Computed values

When polar o-HfO2 with 6.25% of the cations replaced by Ce ((111) film at +2% biaxial strain, one quasi-random Hf30Ce2O64 cell, uniform polarization reversal with oxygen crossing the cation planes, through Pbcm) is calculated with r2SCAN+rVV10 (remark: not checked against measurements), the barrier height for polarization switching is 176.7 meV per formula unit, the ΔE between final and initial polarization states, E_final − E_initial, with dopants kept on their original sites is -6.1 meV per formula unit, the half the switched polarization along c is 72.8 μC cm⁻² and the out-of-plane P_s is 41.5 μC cm⁻².
We ran LDA on w-AlN:Lu with Lu at 16.7% of cation sites ((0001) film at 0% biaxial strain, one quasi-random Al40Lu8N48 cell, uniform polarization reversal through the layered hexagonal structure) (remark: not checked against measurements) and found that its barrier height for polarization switching is 345.8 meV per formula unit, its ΔE between final and initial polarization states, E_final − E_initial, with dopants kept on their original sites is 2.6 meV per formula unit and its half the switched polarization along c is 122.7 μC cm⁻².
We ran PBEsol on polar orthorhombic (Pca21) HfO2 with Cd on 6.25% of the cation sites and compensating vacancies on 3.12% of the O sites (stress-free, one quasi-random Hf30Cd2O62 cell, lowest unconstrained path found for polarization reversal in 32 formula units) (remark: not checked against measurements) and found that its barrier height for polarization switching is 31.3 meV per formula unit.
When w-AlN:In with In at 8.33% of cation sites ((0001) film at +1% biaxial strain, one quasi-random Al44In4N48 cell, lowest unconstrained path found for polarization reversal in 48 formula units) is calculated with LDA (remark: not checked against measurements), the barrier height for polarization switching is 90.8 meV per formula unit.
We ran HSE06 on r2SCAN+rVV10 geometries on polar orthorhombic (Pca21) HfO2 ((111) film at +3% biaxial strain, lowest unconstrained path found for polarization reversal in 32 formula units) (remark: not checked against measurements) and found that its barrier height for polarization switching is 33.5 meV per formula unit.
We ran HSE06 on r2SCAN+rVV10 geometries on w-AlN with 6.25% Si and 2.08% compensating vacancies on the cation sublattice (stress-free, one quasi-random Al44Si3N48 cell, lowest unconstrained path found for polarization reversal in 48 formula units) (remark: not checked against measurements) and found that its barrier height for polarization switching is 67.5 meV per formula unit.
We ran HSE06 on r2SCAN+rVV10 geometries on w-Al0.67Sc0.33N:In with In at 16.7% of cation sites (stress-free, one quasi-random Al24Sc16In8N48 cell, lowest unconstrained path found for polarization reversal in 48 formula units) (remark: not checked against measurements) and found that its barrier height for polarization switching is 72.9 meV per formula unit.
When polar orthorhombic Hf0.5Zr0.5O2 (space group 29) with cation-site Al at 6.25% and compensating O vacancies on 1.56% of the O sublattice ((111) film at 0% biaxial strain, one quasi-random Hf15Zr15Al2O63 cell, uniform polarization reversal with the polar and spacer layers swapping roles) is calculated with HSE06 on r2SCAN+rVV10 geometries (remark: not checked against measurements; the band's highest image may be no saddle; may be too low, as this method's own top may lie elsewhere; another path to the same state is lower), the barrier height for polarization switching is 33.2 meV per formula unit.
We ran LDA on polar orthorhombic (Pca21) Hf0.5Zr0.5O2 with Nd on 12.5% of the cation sites and compensating vacancies on 3.12% of the O sites (stress-free, one quasi-random Hf14Zr14Nd4O62 cell, lowest unconstrained path found for polarization reversal in 32 formula units) (remark: not checked against measurements) and found that its barrier height for polarization switching is 61.3 meV per formula unit.
When ZnO (wurtzite) (stress-free, lowest unconstrained path found for polarization reversal in 48 formula units) is calculated with PBEsol (remark: not checked against measurements), the barrier height for polarization switching is 59.8 meV per formula unit.
We ran r2SCAN+rVV10 on beryllium- and silicon-codoped wurtzite AlN, with 12.5% and 12.5% of cation sites occupied, respectively (stress-free, one quasi-random Al36Be6Si6N48 cell, uniform polarization reversal through the layered hexagonal structure) (remark: not checked against measurements) and found that its barrier height for polarization switching is 270.3 meV per formula unit, its ΔE between final and initial polarization states, E_final − E_initial, with dopants kept on their original sites is -0.1 meV per formula unit and its half the switched polarization along c is 140.0 μC cm⁻².
We ran r2SCAN on polar orthorhombic (Pca21) Hf0.5Zr0.5O2 with Ti on 18.8% of the cation sites (stress-free, one quasi-random Hf13Zr13Ti6O64 cell, uniform polarization reversal through the tetragonal structure) (remark: not checked against measurements; the tetragonal structure is distorted) and found that its barrier height for polarization switching is 42.3 meV per formula unit, its ΔE between final and initial polarization states, E_final − E_initial, with dopants kept on their original sites is 0.0 meV per formula unit and its half the switched polarization along c is 44.3 μC cm⁻².
We ran HSE06 on r2SCAN+rVV10 geometries on wurtzite GaN with Sc on 25% of the cation sites ((0001) film at 0% biaxial strain, one quasi-random Ga36Sc12N48 cell, lowest unconstrained path found for polarization reversal in 48 formula units) (remark: not checked against measurements) and found that its barrier height for polarization switching is 90.1 meV per formula unit.
When wurtzite GaN with B on 4.17% of the cation sites ((0001) film at -3% biaxial strain, one quasi-random Ga46B2N48 cell, uniform polarization reversal through the layered hexagonal structure) is calculated with LDA (remark: not checked against measurements), the barrier height for polarization switching is 651.2 meV per formula unit and the ΔE between final and initial polarization states, E_final − E_initial, with dopants kept on their original sites is 0.0 meV per formula unit.
We ran PBEsol on cation-codoped polar orthorhombic ZrO2 containing Y (6.25% of cation sites) and Nb (6.25% of cation sites) ((001) film at -2% biaxial strain, one quasi-random Zr28Y2Nb2O64 cell, uniform polarization reversal with the polar and spacer layers swapping roles) (remark: not checked against measurements) and found that its barrier height for polarization switching is 36.5 meV per formula unit, its ΔE between final and initial polarization states, E_final − E_initial, with dopants kept on their original sites is -1.4 meV per formula unit and its half the switched polarization along c is 60.5 μC cm⁻².
We ran LDA on w-GaN:Sc with Sc at 41.7% of cation sites (stress-free, one quasi-random Ga28Sc20N48 cell, uniform polarization reversal through the layered hexagonal structure) (remark: not checked against measurements) and found that its barrier height for polarization switching is 114.3 meV per formula unit and its ΔE between final and initial polarization states, E_final − E_initial, with dopants kept on their original sites is -1.6 meV per formula unit.
We ran HSE06 on r2SCAN+rVV10 geometries on polar orthorhombic (Pca21) Hf0.5Zr0.5O2 ((111) film at +2% biaxial strain, one quasi-random Hf16Zr16O64 cell, lowest unconstrained path found for polarization reversal in 32 formula units) (remark: not checked against measurements; the saddle is unconfirmed) and found that its barrier height for polarization switching is 11.5 meV per formula unit.
When calcium- and silicon-codoped wurtzite AlN, with 16.7% and 16.7% of cation sites occupied, respectively (stress-free, one quasi-random Al32Ca8Si8N48 cell, lowest unconstrained path found for polarization reversal in 48 formula units) is calculated with LDA (remark: not checked against measurements), the barrier height for polarization switching is 65.8 meV per formula unit.
When wurtzite AlN with Lu on 33.3% of the cation sites ((0001) film at +2% biaxial strain, one quasi-random Al32Lu16N48 cell, uniform polarization reversal through the layered hexagonal structure) is calculated with LDA (remark: not checked against measurements), the barrier height for polarization switching is 166.5 meV per formula unit, the ΔE between final and initial polarization states, E_final − E_initial, with dopants kept on their original sites is 1.6 meV per formula unit and the half the switched polarization along c is 95.4 μC cm⁻².
We ran HSE06 on r2SCAN+rVV10 geometries on w-ZnO:Mg with Mg at 66.7% of cation sites ((0001) film at -1% biaxial strain, one quasi-random Mg32Zn16O48 cell, lowest unconstrained path found for polarization reversal in 48 formula units) (remark: not checked against measurements) and found that its barrier height for polarization switching is 56.9 meV per formula unit.
We ran r2SCAN on polar orthorhombic ZrO2 (space group 29) with cation-site Zn at 9.38% and compensating O vacancies on 4.69% of the O sublattice (stress-free, one quasi-random Zr29Zn3O61 cell, lowest unconstrained path found for polarization reversal in 32 formula units) (remark: not checked against measurements) and found that its barrier height for polarization switching is 47.8 meV per formula unit.
We ran PBEsol on polar orthorhombic (Pca21) HfO2 with Ca on 3.12% of the cation sites and compensating vacancies on 1.56% of the O sites ((111) film at -3% biaxial strain, one quasi-random Hf31CaO63 cell, uniform polarization reversal with the polar and spacer layers swapping roles) (remark: not checked against measurements) and found that its barrier height for polarization switching is 43.2 meV per formula unit, its ΔE between final and initial polarization states, E_final − E_initial, with dopants kept on their original sites is 33.1 meV per formula unit and its half the switched polarization along c is 52.8 μC cm⁻².
We ran r2SCAN+rVV10 on w-AlN:Sc with Sc at 16.7% of cation sites ((0001) film at +1% biaxial strain, one quasi-random Al40Sc8N48 cell, lowest unconstrained path found for polarization reversal in 48 formula units) (remark: not checked against measurements) and found that its barrier height for polarization switching is 73.7 meV per formula unit.
When polar orthorhombic Hf0.5Zr0.5O2 (space group 29) with cation-site Mg at 3.12% and compensating O vacancies on 1.56% of the O sublattice ((111) film at +1% biaxial strain, one quasi-random Zr16Hf15MgO63 cell, lowest unconstrained path found for polarization reversal in 32 formula units) is calculated with r2SCAN (remark: not checked against measurements; the saddle is unconfirmed), the barrier height for polarization switching is 38.4 meV per formula unit.